Simulation summary

crystal & symmetry & system & experimental value & method & remark & result \\
\hline
Nb$_{3}$S$_{4}$ & P6$_{3}$/m, No. 176 & Cl atom occupying a S lattice site (ClS) (6-fold site), 1 in every 16 substituted & - & revPBE & doubtful & density of states within about 0.4 eV of the Fermi energy 0.328 states/eV per atom \\
As & Pm$\bar{3}$m, No. 221 & - & As (R-3m): Young's modulus 39.8 GPa & DFT (PBEsol) & - & density of states within about 0.4 eV of the Fermi energy 0.411 states/eV per atom; G$_{VRH}$ 40.14 GPa; VRH Young's modulus 104.6 GPa; elastic stiffness constant C$_{11}$ 194.6 GPa; elastic stiffness constant C$_{12}$ 35.56 GPa; elastic stiffness constant C$_{44}$ 24.45 GPa \\
Si$_{7}$C & P$\bar{4}$3m, No. 215 & neutral Si-on-C antisite defect (SiC), periodic cell with 32 atoms & - & DFT (PBE) & - & density of states within about 0.4 eV of the Fermi energy 0.051 states/eV per atom \\
ordered Hf$_{0.125}$Ti$_{0.875}$Si & Fmmm, No. 69 & neutral Si monovacancy (VSi) (site 2 of 2), periodic cell with 32 atoms & - & r2SCAN meta-GGA & - & density of states within about 0.4 eV of the Fermi energy 0.621 states/eV per atom \\
NiSi & Pmmn, No. 59 & - & - & DFT (PBEsol) & - & density of states within about 0.4 eV of the Fermi energy 0.273 states/eV per atom \\
PtPdSe4 & P2/m & neutral H interstitial, 24-atom cell & - & rVV10 & - & density of states within about 0.4 eV of the Fermi energy 0.387 states/eV per atom \\
Pd$_{2}$Si & P31m, No. 157 & Ag atom occupying a Pd lattice site (AgPd) (4-fold site), 1 in every 18 substituted & - & DFT (PBE) & - & density of states within about 0.4 eV of the Fermi energy 0.166 states/eV per atom \\
Pt$_{5}$Au$_{3}$ & I4/mmm, No. 139 & - & - & r2SCAN meta-GGA & - & density of states within about 0.4 eV of the Fermi energy 0.829 states/eV per atom \\
Al4HfZrC5 & R3m & P substituting for C (site 4 of 5), 1 in 15 & - & r2SCAN meta-GGA & - & density of states within about 0.4 eV of the Fermi energy 0.105 states/eV per atom \\
Hf$_{4}$NbC$_{3}$N$_{2}$ & Imm2, No. 44 & - & - & DFT (PBEsol) & - & density of states within about 0.4 eV of the Fermi energy 0.261 states/eV per atom \\
GeSb$_{2}$Te$_{4}$ & R$\bar{3}$m, No. 166 & - & - & r2SCAN meta-GGA & doubtful: the average over energy may be far from the value at the Fermi level itself, and can even change the other way & density of states within about 0.4 eV of the Fermi energy 0.451 states/eV per atom \\
TaGaP & P$\bar{6}$2m, No. 189 & - & - & DFT (PBE) & - & density of states within about 0.4 eV of the Fermi energy 0.479 states/eV per atom \\
GaSn7Ge8 & P-4m2 & far pair & - & PW91 & doubtful & density of states within about 0.4 eV of the Fermi energy 0.190 states/eV per atom \\
ordered Hf$_{0.2}$Zr$_{0.4}$Ti$_{0.4}$N & R3m, No. 160 & - & - & WC & - & density of states within about 0.4 eV of the Fermi energy 0.356 states/eV per atom \\
InB$_{2}$N$_{3}$ & Cm, No. 8 & - & - & r2SCAN meta-GGA & - & density of states within about 0.4 eV of the Fermi energy 0.081 states/eV per atom \\
ordered Sn$_{0.5}$Ge$_{0.5}$ & P$\bar{3}$m1, No. 164 & neutral Sn monovacancy (VSn) (next to 4 Ge), periodic cell with 32 atoms & - & DFT (PBEsol) & - & density of states within about 0.4 eV of the Fermi energy 0.235 states/eV per atom \\
Mg6GaSb & Pmm2 & - & - & r²SCAN+D3(BJ) & - & density of states within about 0.4 eV of the Fermi energy 0.408 states/eV per atom \\
NiCuAl & P3m1 & neutral N interstitial, 27-atom cell & - & r2SCAN meta-GGA & - & density of states within about 0.4 eV of the Fermi energy 0.543 states/eV per atom \\
Nb$_{5}$Sb$_{4}$ & I4/m, No. 87 & - & - & DFT (PBE) & - & density of states within about 0.4 eV of the Fermi energy 0.477 states/eV per atom \\
marcasite-type NiSb$_{2}$ & - & Pb atom occupying a Sb lattice site (PbSb), 1 in every 16 substituted & - & revPBE & - & density of states within about 0.4 eV of the Fermi energy 0.442 states/eV per atom \\
PtPdSi$_{2}$ & Pmn2$_{1}$, No. 31 & Co atom occupying a Pd lattice site (CoPd), x_Co = 12.5% & - & DFT (PBEsol) & - & density of states within about 0.4 eV of the Fermi energy 0.258 states/eV per atom \\
ordered W$_{0.5}$Mo$_{0.5}$Al$_{5}$ & P312, No. 149 & neutral Al monovacancy (VAl) (site 3 of 5), periodic cell with 36 atoms & - & DFT (PBEsol) & - & density of states within about 0.4 eV of the Fermi energy 0.287 states/eV per atom \\
SrGa$_{2}$H$_{2}$ & P$\bar{3}$m1, No. 164 & - & - & DFT (PBEsol) & - & density of states within about 0.4 eV of the Fermi energy 0.061 states/eV per atom \\
C14 CaMg$_{2}$ & - & - & - & DFT (PBEsol) & - & density of states within about 0.4 eV of the Fermi energy 0.680 states/eV per atom \\